Relaxed structures from a DFT study of these cases:
- an N vacancy with added 2 H near the interface of Al2O3 on GaN(0001)
- an N vacancy near the interface of Al2O3 on GaN(0001)

They can include metastable forms and reference structures, such as a clean host or a free molecule. Learned potentials proposed many of the starting structures, and made any amorphous part.

A periodic cell (Al52Ga75H6N74O79, charge +2, net moment 1 μB), relaxed in r2SCAN:
286
Lattice="11.4785 0 0 -0.4415 11.47 0 -0.3313 -0.3754 23.6772" pbc="T T T"
N 7.865 5.516 0.041
N 8.743 2.475 0.115
N 2.533 4.019 0.072
N 10.954 4.805 0.146
N 0.804 10.101 0.052
N 6.546 0.186 0.236
N 0.341 1.705 0.19
N 4.759 6.279 0.185
N 6.97 8.573 0.158
N 3.912 9.373 0.205
N 1.688 7.075 0.261
N 10.046 7.857 0.305
N 9.163 10.919 0.276
Ga 5.17 1.498 0.673
Ga 2.163 2.208 0.694
Ga 7.36 3.759 0.68
Ga 4.319 4.48 0.748
Ga 10.478 3.023 0.773
Ga 1.233 5.255 0.803
Ga 9.573 6.028 0.811
Ga 6.565 6.771 0.782
Ga 3.485 7.584 0.827
Ga 0.346 8.371 0.841
Ga 5.676 9.844 0.834
Ga 2.554 10.639 0.751
Ga 10.972 11.354 0.799
Ga 8.303 0.749 0.852
Ga 8.687 9.115 0.886
N 5.189 1.462 2.663
N 2.111 2.215 2.666
N 10.496 2.987 2.723
N 7.396 3.752 2.679
N 4.311 4.506 2.711
N 1.226 5.276 2.748
N 6.532 6.808 2.742
N 2.543 10.637 2.715
N 10.951 11.391 2.743
N 8.287 0.711 2.78
N 9.604 6.038 2.759
N 3.437 7.577 2.764
N 0.352 8.346 2.777
N 8.72 9.115 2.811
N 5.651 9.872 2.771
Ga 3.436 0.954 3.329
Ga 0.351 1.715 3.346
Ga 5.643 3.233 3.328
Ga 2.554 3.986 3.339
Ga 6.508 0.203 3.364
Ga 8.72 2.502 3.368
Ga 10.928 4.767 3.369
Ga 7.836 5.519 3.369
Ga 4.765 6.29 3.352
Ga 1.672 7.059 3.382
Ga 10.051 7.825 3.384
Ga 6.958 8.588 3.412
Ga 3.873 9.372 3.367
Ga 0.795 10.131 3.395
Ga 9.175 10.904 3.399
N 6.511 0.2 5.318
N 3.426 0.953 5.293
N 0.335 1.71 5.31
N 8.723 2.487 5.33
N 5.642 3.245 5.293
N 2.545 3.989 5.303
N 10.911 4.764 5.328
N 7.838 5.541 5.33
N 4.755 6.31 5.313
N 1.655 7.051 5.341
N 10.049 7.828 5.341
N 3.868 9.367 5.325
N 0.778 10.122 5.347
N 6.963 8.606 5.361
N 9.17 10.897 5.353
Ga 5.186 1.47 5.936
Ga 2.097 2.206 5.94
Ga 4.318 4.52 5.908
Ga 1.205 5.248 5.905
Ga 3.427 7.581 5.926
Ga 2.548 10.646 5.946
Ga 11.376 -0.067 5.972
Ga 8.275 0.699 5.96
Ga 10.49 2.976 5.957
Ga 7.398 3.761 5.956
Ga 9.597 6.053 5.968
Ga 6.519 6.819 5.961
Ga 0.329 8.335 5.953
Ga 8.738 9.108 5.984
Ga 5.634 9.891 5.957
N -0.096 -0.085 7.936
N 8.272 0.69 7.924
N 5.174 1.485 7.891
N 2.082 2.199 7.91
N 10.488 2.962 7.93
N 7.4 3.775 7.918
N 4.313 4.545 7.861
N 1.173 5.202 7.883
N 9.591 6.068 7.937
N 6.51 6.846 7.92
N 3.39 7.585 7.909
N 0.34 8.312 7.931
N 8.76 9.102 7.948
N 5.627 9.908 7.913
N 2.543 10.647 7.896
Ga 1.632 6.995 8.403
Ga 3.427 0.95 8.534
Ga 8.71 2.472 8.538
Ga 5.623 3.265 8.506
Ga 2.578 3.975 8.461
Ga 10.847 4.753 8.543
Ga 4.739 6.331 8.502
Ga 6.966 8.648 8.531
Ga 3.862 9.382 8.52
Ga 0.798 10.096 8.538
Ga 6.493 0.233 8.566
Ga 0.324 1.685 8.576
Ga 7.823 5.569 8.564
Ga 10.074 7.826 8.635
Ga 9.167 10.897 8.567
N 5.601 3.315 10.45
N 2.582 4.037 10.423
N 4.697 6.402 10.443
N 6.466 0.324 10.534
N 3.398 0.99 10.501
N 8.721 2.507 10.481
N 7.797 5.601 10.536
N 6.965 8.713 10.474
N 3.88 9.449 10.458
N 0.829 10.099 10.467
N 9.177 10.919 10.529
N 0.314 1.679 10.608
N 10.842 4.794 10.558
N 10.125 7.837 10.612
Ga 1.199 5.349 10.7
Ga 7.375 3.779 11.042
Ga 2.098 2.27 11.062
Ga 10.449 2.978 11.143
Ga 4.342 4.62 11.067
Ga 6.475 6.919 11.082
Ga 8.732 9.148 11.14
Ga 5.637 9.999 11.103
Ga 2.548 10.671 11.112
Ga -0.09 -0.17 11.166
Ga 8.264 0.733 11.192
Ga 5.109 1.589 11.181
H 1.856 7.599 11.167
Ga 3.534 7.742 11.203
Ga 9.529 6.097 11.305
Ga 0.198 8.61 11.569
O 1.467 5.344 12.586
H 8.309 0.663 12.73
H 1.802 4.451 12.798
O -0.185 10.231 12.838
O 1.895 2.57 12.928
O 7.264 3.372 12.856
O 4.738 4.821 12.924
O 6.516 7.386 12.859
O 5.297 10.069 12.913
O 4.619 2.046 12.995
O 3.883 7.597 12.984
O 8.989 8.925 12.966
O 2.53 10.767 12.994
O 10.346 2.887 13.085
O 9.009 6.131 13.155
O 0.175 7.741 13.267
Al 8.064 7.624 13.699
Al 5.601 3.379 13.768
Al 0.404 2.455 13.913
Al 8.65 2.924 13.915
Al 4.055 6.12 13.943
Al 5.299 8.462 13.861
Al 0.901 6.316 13.971
Al 4.075 10.938 14.005
Al 1.103 10.934 14.133
Al 10.476 9.06 14.164
O 0.179 0.75 14.323
Al 3.088 2.285 14.315
O 8.645 1.363 14.823
O 2.47 6.123 14.802
O -0.245 5.339 14.87
Al 9.406 5.758 14.92
O 6.941 8.624 14.876
O 5.496 0.569 15.007
O 4.16 3.571 15.022
O 4.272 9.483 15.024
O 3.054 0.602 15.072
O 5.068 6.872 15.134
O 9.6 7.658 15.146
O 6.704 3.007 15.201
O 8.997 4.055 15.168
O 9.434 10.273 15.223
Al 10.152 0.519 15.275
O 1.467 2.791 15.315
O 0.632 9.627 15.257
Al 7.005 1.197 15.604
O 7.544 5.977 15.671
Al 7.947 9.646 15.944
Al 6.493 7.332 16.178
Al 7.481 4.255 16.29
Al 2.515 6.555 16.515
O 7.176 11.077 16.515
Al 4.525 0.863 16.554
O 10.647 1.569 16.639
Al -0.08 5.279 16.645
Al 4.118 9.218 16.717
Al 4.332 3.961 16.75
O 0.785 6.787 16.832
O 2.671 8.264 16.825
Al 0.858 2.237 16.879
Al 0.945 8.916 16.888
O 9.764 5.862 16.988
Al 9.563 7.638 17.111
O 7.931 8.308 17.117
O 6.17 1.482 17.226
O 3.786 2.361 17.31
O 5.928 4.519 17.369
O 3.193 5.209 17.426
O 5.345 8.088 17.395
O 10.711 8.941 17.448
O 0.265 3.795 17.519
O 4.022 10.802 17.512
O 8.573 3.805 17.731
Al 9.622 2.424 17.876
Al 7.156 0.357 18.057
O 1.594 1.435 18.25
O 8.624 1.12 18.547
O 1.54 9.81 18.459
Al 9.08 5.342 18.716
O 9.68 7.224 19.027
Al 3.334 2.319 19.053
Al 5.083 7.694 19.103
Al 10.308 9.367 19.134
Al 1.59 -0.059 19.236
Al 5.899 4.647 19.207
O 5.959 10.824 19.28
O -0.591 11.074 19.296
O 10.609 2.248 19.357
Al 0.333 3.551 19.447
O 2.169 3.694 19.434
Al 2.933 5.346 19.407
O 4.653 6.02 19.408
O 1.659 6.653 19.447
O 3.76 8.835 19.449
O 8.718 10.154 19.385
Al 4.151 10.662 19.426
O 10.709 4.99 19.48
O 3.443 0.582 19.641
Al 9.903 0.545 19.657
O 4.835 3.272 19.676
O 7.549 5.194 19.692
Al 1.951 8.457 19.668
Al -0.214 6.7 19.858
Al 7.154 9.692 19.88
O 6.519 8.109 19.955
O 0.113 8.521 20.099
O 1.611 -0.297 21.146
O 6.752 2.098 21.323
O 0.522 3.638 21.333
O 3.051 5.173 21.323
O 9.341 0.682 21.374
O 4.017 10.62 21.366
O 3.414 2.294 21.537
O 5.814 4.789 21.526
O 2.049 8.642 21.487
Al 5.261 2.951 21.568
O 8.973 3.877 21.585
O 10.788 6.344 21.589
O 7.264 9.778 21.647
Al 3.189 0.457 21.697
Al 7.61 5.15 21.659
O 8.03 6.935 21.73
O 4.843 7.649 21.745
O 10.042 9.292 21.755
Al 0.49 9.592 21.794
Al 8.353 2.162 21.913
Al 2.244 3.66 21.856
Al 6.644 8.09 21.904
Al 10.605 4.548 21.954
Al 4.492 5.909 22.009
Al 3.674 9.001 22.032
Al 8.783 10.519 22.132
Al 9.628 7.557 22.16
H -0.016 1.31 22.846
H 6.249 -0.226 22.892
H 1.358 6.729 22.918
N 5.27 2.879 23.643
N 3.101 0.524 23.657

A periodic cell (Al52Ga75H6N74O79, charge +2, net moment 1 μB), relaxed in r2SCAN:
286
Lattice="11.4785 0 0 -0.4415 11.47 0 -0.3313 -0.3754 23.6772" pbc="T T T"
N 7.871 5.512 0.044
N 0.804 10.099 0.05
N 8.751 2.476 0.116
N 2.533 4.016 0.066
N 6.552 0.186 0.233
N 0.344 1.704 0.196
N 10.96 4.802 0.157
N 4.762 6.276 0.19
N 6.974 8.569 0.155
N 3.915 9.372 0.207
N 1.693 7.073 0.262
N 10.049 7.851 0.299
N 9.167 10.917 0.272
Ga 5.172 1.494 0.671
Ga 2.168 2.209 0.699
Ga 7.364 3.755 0.683
Ga 4.32 4.474 0.748
Ga 2.555 10.639 0.75
Ga 10.484 3.021 0.787
Ga 1.241 5.253 0.81
Ga 9.58 6.025 0.82
Ga 6.571 6.767 0.782
Ga 3.49 7.581 0.832
Ga 0.35 8.367 0.839
Ga 5.683 9.843 0.829
Ga 10.976 11.353 0.8
Ga 8.31 0.749 0.852
Ga 8.694 9.111 0.884
N 5.2 1.457 2.661
N 2.123 2.218 2.673
N 10.514 2.989 2.736
N 7.41 3.746 2.682
N 4.319 4.498 2.711
N 6.551 6.801 2.741
N 2.553 10.637 2.712
N 10.964 11.39 2.744
N 8.303 0.709 2.78
N 1.241 5.275 2.753
N 9.624 6.031 2.767
N 3.452 7.572 2.768
N 0.365 8.341 2.777
N 8.737 9.109 2.809
N 5.669 9.869 2.763
Ga 3.446 0.954 3.332
Ga 5.654 3.228 3.329
Ga 4.783 6.278 3.348
Ga 6.523 0.2 3.358
Ga 0.366 1.713 3.358
Ga 8.738 2.5 3.374
Ga 2.562 3.988 3.358
Ga 10.954 4.767 3.393
Ga 7.857 5.513 3.373
Ga 1.686 7.055 3.391
Ga 10.067 7.819 3.392
Ga 6.974 8.583 3.406
Ga 3.889 9.374 3.356
Ga 0.807 10.127 3.393
Ga 9.19 10.899 3.399
N 6.536 0.195 5.31
N 3.441 0.953 5.296
N 0.357 1.709 5.323
N 8.753 2.485 5.336
N 5.66 3.238 5.294
N 2.553 3.996 5.326
N 7.874 5.529 5.332
N 4.788 6.289 5.306
N 3.895 9.372 5.308
N 0.796 10.117 5.345
N 10.958 4.769 5.358
N 1.684 7.053 5.35
N 10.075 7.818 5.35
N 6.988 8.596 5.356
N 9.194 10.888 5.353
Ga 5.208 1.46 5.929
Ga 4.33 4.505 5.92
Ga 6.552 6.804 5.949
Ga 3.472 7.58 5.899
Ga 5.66 9.886 5.944
Ga 2.567 10.639 5.936
Ga -0.081 -0.071 5.975
Ga 8.3 0.694 5.953
Ga 2.118 2.211 5.961
Ga 10.518 2.983 5.977
Ga 7.419 3.751 5.955
Ga 1.241 5.268 5.981
Ga 9.631 6.041 5.99
Ga 0.355 8.331 5.961
Ga 8.762 9.098 5.982
N -0.072 -0.09 7.944
N 8.303 0.68 7.913
N 5.2 1.46 7.879
N 2.108 2.206 7.932
N 10.526 2.983 7.949
N 7.422 3.757 7.914
N 4.32 4.512 7.874
N 6.562 6.821 7.906
N 3.487 7.587 7.85
N 0.368 8.314 7.941
N 5.665 9.897 7.9
N 2.561 10.627 7.885
N 1.24 5.283 7.992
N 9.636 6.049 7.963
N 8.788 9.086 7.951
Ga 1.742 7.084 8.437
Ga 3.453 0.928 8.526
Ga 8.741 2.462 8.53
Ga 5.643 3.236 8.499
Ga 2.58 3.984 8.546
Ga 4.793 6.294 8.461
Ga 6.99 8.623 8.517
Ga 3.901 9.374 8.492
Ga 0.82 10.094 8.539
Ga 6.525 0.216 8.553
Ga 0.347 1.688 8.58
Ga 10.927 4.77 8.618
Ga 7.864 5.54 8.564
Ga 10.102 7.811 8.632
Ga 9.187 10.885 8.558
H 2.034 7.278 10.2
N 5.619 3.248 10.437
N 4.771 6.299 10.399
N 3.881 9.368 10.437
N 6.481 0.26 10.515
N 3.445 0.882 10.476
N 8.707 2.446 10.467
N 2.604 3.917 10.511
N 7.822 5.548 10.541
N 6.964 8.666 10.463
N 0.838 10.05 10.49
N 9.187 10.883 10.526
N 0.322 1.651 10.597
N 10.853 4.735 10.602
N 10.096 7.797 10.637
Ga 7.379 3.724 11.035
Ga 3.568 7.608 11.049
Ga -0.087 -0.171 11.135
Ga 2.149 2.128 11.096
Ga 4.36 4.54 11.067
Ga 6.505 6.863 11.069
Ga 8.702 9.13 11.14
Ga 5.629 9.947 11.084
Ga 2.576 10.595 11.137
Ga 8.259 0.686 11.198
Ga 5.135 1.523 11.171
Ga 10.416 2.92 11.152
Ga 1.195 5.008 11.246
Ga 9.539 6.028 11.311
Ga 0.074 8.634 11.553
H 8.279 0.577 12.734
O 6.494 7.366 12.844
O 1.968 1.946 12.925
O 7.256 3.349 12.852
O 4.765 4.782 12.909
O 3.78 7.53 12.882
O 5.265 10.033 12.889
O -0.227 10.095 12.861
O 4.671 1.972 12.978
O 0.96 4.312 12.998
O 8.954 8.951 12.983
O 2.51 10.643 13.021
O 10.259 2.767 13.06
O 0.712 7.485 13.081
O 9.05 6.177 13.168
H 1.442 8.009 13.466
Al 0.492 2.6 13.742
Al 8.034 7.632 13.702
Al 5.593 3.332 13.755
Al 5.251 8.431 13.823
Al 8.638 2.919 13.91
Al 0.926 5.789 13.901
Al 4.041 6.072 13.887
Al 4.06 10.911 14.006
Al 1.093 11.005 14.151
O 0.142 0.768 14.301
Al 3.078 2.188 14.315
Al 10.315 9.253 14.284
O 8.585 1.383 14.847
O 2.456 6.008 14.751
O 6.904 8.633 14.86
O 5.466 0.551 15.021
O 4.144 3.504 14.991
O -0.326 5.417 15.011
Al 9.369 5.791 14.954
O 4.262 9.45 15.004
O 3.043 0.516 15.112
O 8.953 4.081 15.148
O 5.026 6.879 15.064
O 9.588 7.734 15.145
O 6.666 3.015 15.209
O 0.55 9.605 15.219
Al 10.135 0.624 15.252
O 1.49 2.77 15.261
O 9.329 10.379 15.28
Al 6.958 1.213 15.626
O 7.513 6.006 15.632
Al 7.851 9.682 15.965
Al 6.442 7.337 16.145
Al 7.454 4.267 16.269
Al 2.468 6.534 16.466
O 7.078 11.089 16.549
Al 4.488 0.843 16.562
O 10.622 1.62 16.638
Al 4.304 3.945 16.713
O 2.631 8.257 16.722
Al 4.082 9.205 16.698
Al 0.851 2.259 16.826
Al -0.146 5.333 16.761
O 0.766 6.812 16.925
Al 0.901 8.884 16.875
O 9.678 5.918 17.016
Al 9.507 7.69 17.137
O 7.871 8.328 17.114
O 6.118 1.508 17.246
O 3.75 2.357 17.298
O 5.899 4.534 17.341
O 3.176 5.212 17.392
O 5.296 8.056 17.369
O 10.669 8.976 17.449
O 0.278 3.81 17.509
O 4.006 10.779 17.512
O 8.55 3.824 17.719
Al 9.595 2.44 17.877
Al 7.109 0.394 18.084
O 1.561 1.434 18.216
O 1.524 9.792 18.434
O 8.599 1.135 18.547
Al 9.039 5.361 18.723
Al 3.32 2.32 19.043
O 9.659 7.28 19.055
Al 5.068 7.687 19.09
Al 1.571 -0.061 19.207
Al 5.879 4.643 19.181
Al 10.282 9.364 19.155
O 5.932 10.843 19.3
O -0.608 11.075 19.301
O 10.583 2.268 19.357
Al 0.323 3.559 19.426
O 2.163 3.694 19.428
O 10.706 5.025 19.41
Al 2.922 5.348 19.401
O 4.64 6.013 19.395
O 3.742 8.826 19.428
O 8.695 10.17 19.388
Al 4.127 10.655 19.421
O 1.655 6.652 19.47
O 3.421 0.579 19.62
Al 9.887 0.553 19.65
O 4.83 3.266 19.666
O 7.521 5.199 19.689
Al 1.94 8.456 19.668
Al -0.221 6.714 19.856
O 6.501 8.12 19.941
Al 7.131 9.707 19.881
O 0.114 8.529 20.101
O 1.602 -0.299 21.135
O 6.754 2.107 21.321
O 0.51 3.659 21.315
O 3.049 5.169 21.321
O 9.335 0.685 21.372
O 3.998 10.616 21.356
O 3.407 2.291 21.528
O 5.804 4.786 21.536
O 2.046 8.642 21.488
Al 5.258 2.951 21.564
O 8.972 3.886 21.58
O 10.771 6.332 21.577
O 7.254 9.778 21.648
Al 3.175 0.455 21.692
Al 7.597 5.147 21.666
O 8.017 6.932 21.723
O 4.836 7.647 21.742
O 10.031 9.288 21.745
Al 2.237 3.66 21.847
Al 0.487 9.594 21.791
Al 8.355 2.166 21.914
Al 6.636 8.089 21.899
Al 10.6 4.547 21.975
Al 4.485 5.907 22.014
Al 3.668 8.999 22.036
Al 8.777 10.519 22.127
Al 9.617 7.552 22.154
H 6.258 -0.225 22.889
H -0.014 1.312 22.852
H 1.367 6.725 22.919
N 5.272 2.875 23.642
N 3.101 0.523 23.654

A periodic cell (Al52Ga75H6N74O79, charge -1), relaxed in r2SCAN:
286
Lattice="11.4785 0 0 -0.4415 11.47 0 -0.3313 -0.3754 23.6772" pbc="T T T"
N 7.85 5.493 0.037
N 0.79 10.084 0.042
N 8.73 2.452 0.112
N 2.522 4.005 0.058
N 10.943 4.782 0.113
N 6.528 0.166 0.232
N 0.327 1.683 0.184
N 4.74 6.261 0.172
N 1.674 7.059 0.25
N 6.952 8.552 0.154
N 3.895 9.358 0.182
N 10.031 7.832 0.304
N 9.143 10.891 0.288
Ga 5.147 1.48 0.669
Ga 2.15 2.196 0.688
Ga 7.344 3.735 0.676
Ga 4.302 4.463 0.746
Ga 2.538 10.621 0.747
Ga 10.467 3.006 0.764
Ga 1.216 5.236 0.789
Ga 9.566 5.999 0.801
Ga 6.546 6.746 0.777
Ga 3.471 7.569 0.819
Ga 0.333 8.353 0.837
Ga 5.654 9.822 0.83
Ga 10.959 11.332 0.799
Ga 8.286 0.728 0.855
Ga 8.671 9.084 0.891
N 5.173 1.438 2.659
N 2.101 2.195 2.658
N 10.488 2.965 2.711
N 7.382 3.727 2.672
N 4.297 4.487 2.707
N 1.215 5.255 2.731
N 9.595 6.011 2.748
N 6.515 6.784 2.735
N 2.53 10.612 2.71
N 10.943 11.367 2.738
N 8.272 0.687 2.779
N 3.424 7.556 2.752
N 0.341 8.325 2.767
N 8.708 9.086 2.811
N 5.632 9.847 2.766
Ga 3.418 0.929 3.339
Ga 5.627 3.212 3.334
Ga 6.491 0.178 3.372
Ga 0.342 1.693 3.351
Ga 8.711 2.482 3.369
Ga 2.539 3.968 3.351
Ga 10.925 4.744 3.377
Ga 7.825 5.495 3.367
Ga 4.746 6.27 3.368
Ga 1.66 7.036 3.391
Ga 10.046 7.798 3.394
Ga 6.942 8.563 3.416
Ga 3.854 9.344 3.385
Ga 0.784 10.104 3.409
Ga 9.166 10.879 3.399
N 6.498 0.17 5.32
N 3.409 0.921 5.295
N 0.331 1.685 5.303
N 8.718 2.465 5.32
N 5.628 3.221 5.291
N 2.534 3.967 5.301
N 10.913 4.739 5.32
N 7.827 5.512 5.316
N 4.737 6.288 5.32
N 1.644 7.027 5.329
N 10.048 7.801 5.339
N 3.846 9.331 5.334
N 0.77 10.091 5.349
N 9.168 10.871 5.34
N 6.951 8.579 5.355
Ga 5.167 1.446 5.945
Ga 4.3 4.497 5.936
Ga 11.374 -0.092 5.987
Ga 8.275 0.674 5.957
Ga 2.089 2.189 5.965
Ga 10.491 2.954 5.971
Ga 7.389 3.733 5.962
Ga 1.204 5.24 5.961
Ga 9.593 6.019 5.971
Ga 6.508 6.788 5.969
Ga 3.392 7.544 5.993
Ga 0.335 8.299 6.005
Ga 8.733 9.083 5.984
Ga 5.611 9.854 5.971
Ga 2.533 10.614 5.982
N -0.097 -0.101 7.932
N 8.281 0.664 7.902
N 5.155 1.456 7.886
N 2.081 2.175 7.917
N 10.492 2.934 7.922
N 7.395 3.74 7.911
N 4.303 4.518 7.877
N 1.183 5.198 7.887
N 9.587 6.023 7.916
N 6.518 6.812 7.91
N 3.357 7.537 7.946
N 0.336 8.288 7.948
N 8.751 9.086 7.932
N 5.603 9.864 7.915
N 2.525 10.608 7.926
Ga 6.496 0.203 8.521
Ga 8.719 2.448 8.543
Ga 5.612 3.239 8.521
Ga 2.55 3.962 8.518
Ga 4.738 6.314 8.533
Ga 6.966 8.614 8.527
Ga 3.407 0.915 8.577
Ga 0.329 1.663 8.617
Ga 10.886 4.732 8.563
Ga 7.829 5.531 8.577
Ga 10.06 7.786 8.605
Ga 3.829 9.317 8.571
Ga 0.769 10.075 8.595
Ga 9.179 10.876 8.585
Ga 1.586 6.952 8.716
N 6.495 0.286 10.448
N 3.392 0.923 10.528
N 8.732 2.468 10.476
N 5.612 3.273 10.454
N 2.599 3.966 10.462
N 10.873 4.752 10.512
N 7.824 5.55 10.545
N 4.801 6.368 10.454
N 6.994 8.692 10.461
N 3.859 9.359 10.51
N 0.764 10.092 10.535
N 9.201 10.9 10.534
N 0.327 1.656 10.613
N 10.089 7.776 10.567
Ga 1.296 5.364 10.902
Ga 5.632 9.977 11.007
Ga 5.14 1.516 11.131
Ga 10.475 2.966 11.129
Ga 7.384 3.731 11.061
Ga 4.343 4.599 11.078
Ga 6.536 6.897 11.102
Ga 8.775 9.125 11.128
Ga 8.27 0.692 11.173
Ga 2.109 2.231 11.162
Ga 2.517 10.6 11.2
Ga -0.086 -0.163 11.296
Ga 9.576 6.016 11.281
Ga 3.531 7.6 11.341
Ga 0.366 8.311 11.285
H 1.956 8.163 11.699
H 2.665 6.204 11.793
H 8.289 0.631 12.707
O 0.893 5.007 12.727
O 5.406 10.255 12.828
O 7.313 3.32 12.877
O 4.835 4.754 12.933
O 6.664 7.452 12.871
O 4.851 1.763 12.969
O 1.863 2.47 13.008
O 9.049 8.985 12.967
O 10.387 2.965 13.082
O 4.196 7.65 13.083
O -0.259 10.703 13.101
O 2.544 10.839 13.077
O 9.073 6.098 13.158
O 0.102 7.815 13.192
Al 0.506 3.581 13.742
Al 8.21 7.633 13.714
Al 5.461 8.719 13.734
Al 5.613 3.233 13.751
Al 8.734 2.895 13.895
Al 4.136 6.097 13.904
Al 0.835 6.352 13.857
Al 4.16 11.184 13.9
Al 10.566 9.193 14.09
Al 1.14 11.059 14.317
Al 2.827 2.369 14.507
O 2.458 6.165 14.57
O 8.691 1.33 14.784
O -0.229 5.243 14.863
Al 9.42 5.714 14.941
O 6.898 8.585 14.93
O 4.385 9.595 14.941
O 4.144 3.491 14.975
O 5.606 0.556 15.084
O 9.578 7.618 15.125
O 0.483 0.727 15.239
O 3.141 0.715 15.164
O 6.683 2.993 15.24
O 8.972 4.03 15.182
O 0.694 9.529 15.211
O 1.367 3.121 15.309
O 9.43 10.249 15.265
Al 10.196 0.507 15.395
O 4.817 6.496 15.5
Al 7.091 1.213 15.653
O 7.53 5.964 15.71
Al 7.942 9.63 15.989
Al 6.403 7.258 16.182
Al 7.466 4.239 16.294
Al 2.783 6.572 16.284
Al 4.565 0.913 16.532
Al 0.67 2.043 16.643
Al 0.05 5.234 16.643
Al 4.163 9.302 16.619
O 7.257 11.095 16.607
Al 4.353 4.008 16.679
O 0.952 6.754 16.68
O 2.769 8.28 16.738
O 10.366 1.581 16.802
Al 0.998 8.762 16.8
O 9.867 5.845 16.974
Al 9.563 7.601 17.046
O 7.95 8.288 17.145
O 6.216 1.507 17.274
O 3.841 2.406 17.289
O 5.931 4.511 17.387
O 3.166 5.197 17.38
O 5.367 8.173 17.381
O 10.766 8.832 17.424
O 0.201 3.707 17.515
O 4.033 10.836 17.504
O 8.533 3.856 17.771
Al 9.523 2.462 18.036
Al 7.15 0.367 18.122
O 1.556 1.409 18.105
O 1.54 9.761 18.422
Al 9.082 5.364 18.717
O 8.525 1.174 18.769
Al 3.309 2.322 18.971
O 9.66 7.18 19.032
Al 1.579 -0.066 19.121
Al 5.06 7.705 19.063
Al 10.322 9.349 19.064
Al 5.884 4.635 19.201
O -0.601 11.058 19.232
Al 2.905 5.344 19.316
O 5.938 10.785 19.297
Al 0.339 3.501 19.373
O 2.168 3.677 19.406
O 4.631 6.024 19.37
O 1.618 6.644 19.42
O 8.727 10.122 19.383
Al 4.119 10.659 19.394
O 10.589 2.226 19.457
O 10.699 4.954 19.511
O 3.741 8.826 19.468
O 3.397 0.59 19.602
Al 1.924 8.448 19.647
Al 9.907 0.52 19.688
O 4.825 3.256 19.688
O 7.533 5.194 19.713
Al -0.233 6.681 19.859
O 6.495 8.078 19.949
Al 7.154 9.652 19.858
O 0.082 8.514 20.094
O 1.577 -0.311 21.111
O 6.732 2.071 21.347
O 0.531 3.615 21.313
O 3.031 5.171 21.289
O 3.976 10.626 21.345
O 9.352 0.641 21.415
O 5.792 4.777 21.528
O 2.023 8.624 21.474
O 3.403 2.278 21.552
Al 5.237 2.93 21.551
O 8.953 3.849 21.582
Al 7.592 5.13 21.648
O 10.78 6.331 21.592
O 7.256 9.747 21.632
Al 3.144 0.451 21.671
O 8.015 6.918 21.736
O 4.825 7.637 21.747
Al 2.239 3.653 21.83
O 10.029 9.269 21.779
Al 0.467 9.583 21.772
Al 8.344 2.131 21.907
Al 10.602 4.517 21.9
Al 6.624 8.066 21.894
Al 4.464 5.896 21.991
Al 3.652 8.995 22.001
Al 8.767 10.483 22.146
Al 9.616 7.536 22.16
H -0.029 1.287 22.84
H 6.23 -0.241 22.888
H 1.341 6.716 22.907
N 3.079 0.505 23.647
N 5.253 2.861 23.645
